Computed values

Crystal & System & Theory & Remark & Result \\
\hline
solid Fe(C9H15O2)3 (C9H15O2 has SMILES CCCCC(C(C)=O)=C(C)[O-]) & molecular crystal, space group P-1, 2 formula units per primitive cell, hypothetical packing copied from the Co analogue & PBE0-D4//rev-vdW-DF2 & the same calculation in rev-vdW-DF2 missed its lab check on differences between like compounds & static sublimation energy (no vibrations) 166.2 kJ/mol; sublimation enthalpy at 298 K (estimated as the static energy minus 2RT) 161.3 kJ/mol; D4 dispersion part of the static sublimation energy 174.8 kJ/mol \\
the sublimation 1/2 In2(tBu)4(C2H6NO)2(s) → InC10H24NO(g) (C2H6NO has SMILES CN(C)[O-]) & molecular crystal, space group P-1, 2 formula units per primitive cell, hypothetical packing copied from the Ga analogue & PBE0-D4//rev-vdW-DF2 & the same calculation in rev-vdW-DF2 missed its lab check on differences between like compounds; the real compound may be bridged, and far less volatile & static sublimation energy (no vibrations) 142.0 kJ/mol; sublimation enthalpy at 298 K (estimated as the static energy minus 2RT) 137.0 kJ/mol \\
solid Fe(C7H3N2)(C5H5) (C7H3N2 has SMILES N#CC1=CC=CC1=C=[N-]) & molecular crystal, sp. gr. P21/m, Z(primitive) = 2 & r2SCAN-D4//rev-vdW-DF2 & the same calculation in rev-vdW-DF2 missed its lab check on differences between like compounds & static sublimation energy (no vibrations) 111.9 kJ/mol; sublimation enthalpy at 298 K 106.2 kJ/mol; D4 dispersion part of the static sublimation energy 55.0 kJ/mol \\
solid Ti(C5H4tBu)(C5H7N2)Cl2 (C5H7N2 has SMILES Cc1cc(C)[n-]n1) & molecular crystal, space group P-1, 2 formula units per primitive cell & PBE0-D4//rev-vdW-DF2 & the same calculation in rev-vdW-DF2 missed its lab check on differences between like compounds & static sublimation energy (no vibrations) 115.7 kJ/mol; sublimation enthalpy at 298 K 110.4 kJ/mol; D4 dispersion part of the static sublimation energy 115.4 kJ/mol \\
solid Dy(C5Me5)2(allyl) & molecular crystal, sp. gr. I4̄, Z(primitive) = 4 & r2SCAN+rVV10//rev-vdW-DF2 & the same calculation in rev-vdW-DF2 missed its lab check on differences between like compounds & static sublimation energy (no vibrations) 134.6 kJ/mol; sublimation enthalpy at 298 K (estimated as the static energy minus 2RT) 129.7 kJ/mol \\
solid Os(C9H12)(C6H10)(CO) (C9H12 has SMILES C1=CC2CC=CC(C1)C2, C6H10 has SMILES C=C(C)C(=C)C) & molecular crystal, space group P-1, 2 formula units per primitive cell, hypothetical packing copied from the Ru analogue & r2SCAN-D4//rev-vdW-DF2 & the same calculation in rev-vdW-DF2 missed its lab check on differences between like compounds & static sublimation energy (no vibrations) 100.2 kJ/mol; sublimation enthalpy at 298 K 96.1 kJ/mol; D4 dispersion part of the static sublimation energy 69.5 kJ/mol \\
solid Mg(C2H12B2N)2(dme) (C2H12B2N has SMILES [BH3-][N+]([BH3-])(C)C) & molecular crystal, space group C2/c, 4 formula units per primitive cell & r2SCAN-D4//rev-vdW-DF2 & the same calculation in rev-vdW-DF2 missed its lab check on differences between like compounds & static sublimation energy (no vibrations) 111.9 kJ/mol; sublimation enthalpy at 298 K 108.6 kJ/mol; D4 dispersion part of the static sublimation energy 60.4 kJ/mol \\